Calculated properties

Y3Zr3TaN8 in R-3m, No. 166 | r2SCAN | interband ε_2 averaged over 800–2500 nm: 2.4
Hf4C2SbAs in P-6m2 | r2SCAN (remark: metallic, and in good metals electrons carry most of the heat) | κ_e (Wiedemann–Franz, 300 K): 13 W/m·K | bulk-to-shear modulus ratio: 2.31 | longitudinal speed of sound: 4.72 km s⁻¹ | shear wave velocity: 2.47 km s⁻¹ | Debye velocity: 2.76 km s⁻¹ | Debye temperature (Θ_D): 323 K | minimal lattice thermal conductivity (k_min): 0.83 W/m·K
cubic lanthanum oxyfluoride in F-43m, No. 216 | HSE06 | calculated E_gap: 6.72 eV
CaZrGe2O7 in C2, No. 5 | r²SCAN + SOC | E_g (r2SCAN+SOC): 4.86 eV